| Compound | Space group | Functional | Remark | Magnetic moment [Bohr magnetons per atom] |
|---|---|---|---|---|
| PtPdCd$_{2}$Sm$_{4}$O$_{12}$ | P$\bar{1}$, No. 2 | DFT (r2SCAN) | 4f moments left out | 0.00 |
| rock salt RaO | - | DFT (r2SCAN) | - | 0.00 |
| Hg2Zr12N11 | P-3m1 | DFT (r2SCAN) | - | 0.00 |
| TiZr$_{3}$Ba$_{8}$Se$_{4}$S$_{12}$ | Cmmm, No. 65 | vdW-DF3-opt2 | - | 0.00 |
| IrVO$_{4}$ (iridium vanadium oxide) | Cmmm, No. 65 | DFT (r2SCAN) | the magnetic order is undecided | 0.11 |
| Hf7WGa8Ge8 | Pm | DFT (r2SCAN) | - | 0.00 |
| Sc$_{2}$CoIrSi$_{2}$ (scandium cobalt iridium silicide) | Pmc2$_{1}$, No. 26 | DFT (r2SCAN) | the magnetic order is undecided | 0.00 |
| In$_{3}$Zn$_{7}$Hg$_{2}$Li$_{2}$NaS$_{15}$ | Cm, No. 8 | DFT (r2SCAN) | - | 0.00 |
| Ta3Cd | C2/m | DFT (r2SCAN) | - | 0.00 |
| TiAlTe$_{3}$Cl | P$\bar{3}$m1, No. 164 | r2SCAN+D4 | - | 0.00 |
| Al$_{3}$GeP$_{2}$ | I$\bar{4}$m2, No. 119 | DFT-PBEsol | - | 0.00 |
| Nb$_{3}$FeCa$_{3}$RbO$_{13}$ | P2$_{1}$, No. 4 | DFT (r2SCAN) | - | 0.00 |